Calculated properties

Q: What does Stillinger-Weber (force field) give for ordered Cd₀.₆Hg₀.₄S₀.₈Se₀.₂ [No. 119]?
A: The single-crystal elastic constant C44 is 35.79 GPa, the Poisson's ratio (Voigt–Reuss–Hill average) is 0.275, the polycrystalline longitudinal elastic wave velocity vl is 4.093 km s⁻¹, the polycrystalline transverse sound velocity is 2.280 km s⁻¹ and the elastic Debye temperature θD is 256.7 K.